DFT results

- Pt₂Te₂Se in R-3m: r2SCAN+rVV10 electronic density of states at the Fermi level N(EF) 0.27 per eV per atom